First-principles data

TaWB3 in Cmcm by DFT (r2SCAN) -> first-neighbor distance r(B–B) 1.79 Å, distance between the nearest tungsten and boron atoms 2.28 Å, distance between the nearest tantalum and boron atoms 2.41 Å
Sr2Zn3Ga5 in Ibam by DFT (r2SCAN) -> distance between the nearest zinc and gallium atoms 2.52 Å, first-neighbor distance r(Ga–Ga) 2.61 Å, distance between the nearest strontium and gallium atoms 3.29 Å
Sr3Au2In4 in C2/m by DFT (r2SCAN) -> distance between the nearest gold and indium atoms 2.84 Å, distance between the nearest strontium and gold atoms 3.30 Å, distance between the nearest strontium and indium atoms 3.30 Å
AlZrMn2 in Fm-3m by DFT (r2SCAN) -> distance between the nearest manganese and aluminum atoms 2.76 Å, distance between the nearest manganese and zirconium atoms 2.76 Å
C11H11IN4O in P-1 by r²SCAN+rVV10 -> distance between the nearest hydrogen and iodine atoms 2.65 Å
La2Pt2SbP in P3m1 by DFT (r2SCAN) -> distance between the nearest platinum and phosphorus atoms 2.55 Å, distance between the nearest platinum and antimony atoms 2.56 Å, distance between the nearest lanthanum and phosphorus atoms 3.19 Å, distance between the nearest lanthanum and platinum atoms 3.19 Å
La2PdZn7 in P-4m2 by DFT (r2SCAN) -> first-neighbor distance r(Zn–Zn) 2.47 Å, distance between the nearest palladium and zinc atoms 2.54 Å, distance between the nearest lanthanum and palladium atoms 3.30 Å
CmNiPb in Pnma by DFT (r2SCAN) -> distance between the nearest nickel and lead atoms 2.66 Å, dNN(Cm–Ni) 2.95 Å